Calculated properties

1. SrGa2As2O7 (space group No. 155): Boltzmann equation in the hybrid HSE06 average phonon linewidth as a percentage of frequency at 300 K from a BTE calculation at the HSE06 level 17.89 %
2. Rb2GeS3 (space group No. 12), temperature: 300: Boltzmann equation in the hybrid HSE06 average phonon linewidth as a percentage of frequency at 300 K from a BTE calculation at the HSE06 level 8.40 %